DFT results

α-cristobalite SiO2(101) surface with 4.9 single silanol groups per nm², band of the symmetric N-C stretch of CH3 bonded to N (3 modes per cell) at the reacting site before the step O-Mo(NMe2)3* → O-MoH(NMe2)2* + MeN=CH2 (earlier: Mo(NMe2)4 binds at O-H and loses NMe2 as HNMe2), computational cell 1.6 nm² in area / rev-vdW-DF2 / mean length of the stretching bonds: 1.467 Å
otherwise H-terminated Si(111), band of the Si-H stretch of SiH3 bonded to Si (one mode per cell) at the reacting site after the step Si2H6(g) → Si2H5* + H* (at two neighbouring top atoms (bare Si and bare Si)), computational cell 1.2 nm² in area / GGA-PBEsol (remark: the product may have lower forms) / mean length of the stretching bonds: 1.499 Å